Crystal & Space group & Method & Remark & Result \\
\hline
Na2UO2(BO3) & Cmcm & r²SCAN+U & - & Bader partial charge averaged over Na sites 0.89 e; Bader partial charge averaged over U sites 2.84 e; Bader partial charge averaged over B sites 2.41 e; Bader partial charge averaged over O sites -1.41 e \\
rhombohedral Al₃Cs₂F₁₂Tl & R3̄m & HSE06 & - & calculated electronic band gap 6.95 eV \\
monoclinic C₃H₁₀Br₃NSn & P2₁ & r²SCAN+rVV10 & - & B/G ratio 2.08; P-wave velocity VP 2.49 km s⁻¹; transverse sound velocity 1.35 km s⁻¹; mean sound velocity vm 1.51 km s⁻¹; Debye temperature θD 188 K; lower limit of lattice thermal conductivity 0.51 W m⁻¹ K⁻¹ \\
monoclinic AgLa₆Ru₃ & P2₁/m & r²SCAN & - & La 5d contribution to N(EF) in states per eV per La atom 0.69; La 4f contribution to N(EF) in states per eV per La atom 0.054; Ru 4d contribution to N(EF) in states per eV per Ru atom 0.22; Ag 4d contribution to N(EF) in states per eV per Ag atom 0.030 \\
rhombohedral AmCm₄O₁₀ & R3̄m & r²SCAN & - & absolute local spin moment on Am including SOC 4.17 μ_B; magnitude of the Cm spin magnetic moment with spin-orbit coupling 5.75 μ_B; absolute local spin moment on O including SOC 0.15 μ_B; spin contribution to the total magnetic moment with SOC 28.12 μB per formula unit \\
orthorhombic FePtRh & Cmcm & r²SCAN & metallic, and in good metals electrons carry most of the heat & B/G ratio 2.63; P-wave velocity VP 4.94 km s⁻¹; transverse sound velocity 2.48 km s⁻¹; mean sound velocity vm 2.78 km s⁻¹; Debye temperature θD 343 K; lower limit of lattice thermal conductivity 0.95 W m⁻¹ K⁻¹ \\
Sr5Pu3O12 & P-62m & r²SCAN & - & μ0M 0.37 T; spin polarisation at the Fermi level 100 % \\
triclinic Ba₂GaLaSe₅ & P1̄ & r²SCAN+rVV10 & - & energy separation between the two highest valence bands 0.09 eV \\